DFT results

LaSc5Zn4, (101)-oriented film, around 10 Å in thickness, indices relative to the ordered structure's axes, outermost Sc exchanged for Hf | HSE | DOS within ~0.2 eV of EF 0.650 states/eV per atom
Ti3Al7(110) slab [C2/m], 15.0 Å thick film | HSE | DOS within ~0.2 eV of EF 0.336 states/eV per atom
YNiCuZn(11-20) slab [R3m], 8.3 Å thick film | r²SCAN | DOS within ~0.2 eV of EF 0.579 states/eV per atom
Fe3Pt2Ni5 [P4/mmm] | GGA-PBEsol | DOS within ~0.2 eV of EF 1.093 states/eV per atom | spin polarization ratio near the Fermi energy -49.35 % | G_Hill 96.37 GPa | VRH-averaged elastic modulus E 253.3 GPa | C11 413.0 GPa | C12 106.4 GPa
NbW2Mo3(100) slab [Cmmm], 9.0 Å thick film | r²SCAN | DOS within ~0.2 eV of EF 0.678 states/eV per atom
SrLaAgIn(110) slab [F-43m], 5.5 Å thick film | HSE | DOS within ~0.2 eV of EF 0.815 states/eV per atom
YAu4Zn3(10-10) slab [R-3m], 5.1 Å thick film | r²SCAN | DOS within ~0.2 eV of EF 0.449 states/eV per atom
Sr5AgZn4(101) slab [P4/mmm], 3.7 Å thick film | optPBE-vdW | DOS within ~0.2 eV of EF 1.056 states/eV per atom
Hf2PdGe2(100) slab [P4/mbm], 9.8 Å thick film | GGA-PBEsol | DOS within ~0.2 eV of EF 0.608 states/eV per atom
Sc6Cu5Zn(010) slab [Cmmm], 13.7 Å thick film | SG4 | DOS within ~0.2 eV of EF 0.844 states/eV per atom
Ca6ZnGa [I4/mmm], (100) surface, 10.5 Å film | r²SCAN (remark: doubtful) | DOS within ~0.2 eV of EF 0.750 states/eV per atom
Ba8AuIn2(001) slab [C2/m], 22.7 Å thick film | vdW-DF2 | DOS within ~0.2 eV of EF 0.917 states/eV per atom
Ti2Nb3Ru5, (100)-oriented film, roughly 13 Å in thickness, a {211} face of the cubic parent, outermost ruthenium substituted with nickel | GGA-PBEsol | DOS within ~0.2 eV of EF 0.636 states/eV per atom
CaZn2GaSi [I-4m2], (100) surface, 4.0 Å film | GGA-PBEsol (remark: doubtful) | DOS within ~0.2 eV of EF 0.423 states/eV per atom
TaVB3 [Cmcm], (001) surface, 9.1 Å film | optB88-vdW | DOS within ~0.2 eV of EF 0.311 states/eV per atom
MgPt2Al(100) slab [I4/mmm], 8.2 Å thick film | HSE | DOS within ~0.2 eV of EF 0.292 states/eV per atom
BaAuSn [P-6m2] | GGA-PBEsol | DOS within ~0.2 eV of EF 0.511 states/eV per atom | mean Fermi velocity ⟨vF⟩ 4.798 10⁵ m/s | G_Hill 19.13 GPa | VRH-averaged elastic modulus E 49.78 GPa | C11 99.31 GPa | C12 46.50 GPa
Ti2Ge [P-62m], (10-10) surface, 11.9 Å film | DFT-LDA | DOS within ~0.2 eV of EF 1.057 states/eV per atom
Ir4Rh3(001) slab [I4/mmm], 13.3 Å thick film | r²SCAN | DOS within ~0.2 eV of EF 1.048 states/eV per atom
YIrZn [Cmcm] | GGA-PBEsol | DOS within ~0.2 eV of EF 0.477 states/eV per atom | G_Hill 51.64 GPa | VRH-averaged elastic modulus E 136.8 GPa | Voigt-Reuss-Hill Poisson ratio ν_VRH 0.324 | vL (polycrystal) 4.365 km s⁻¹ | speed of sound (shear waves, polycrystal) 2.226 km s⁻¹
CrFe3Sb4 [P-3m1] | GGA-PBEsol | DOS within ~0.2 eV of EF 0.846 states/eV per atom | spin polarization ratio near the Fermi energy -17.12 % | maximum local spin moment 2.579 μB
LaNiCuGa [R3m], (11-20) surface, 4.2 Å film | HSE12s | DOS within ~0.2 eV of EF 0.818 states/eV per atom
Sr2Ag(001) slab [C2/m], 15.0 Å thick film | r²SCAN | DOS within ~0.2 eV of EF 0.826 states/eV per atom
NiCu2 [P-3m1], (0001) surface, 12.2 Å film | WC | DOS within ~0.2 eV of EF 0.614 states/eV per atom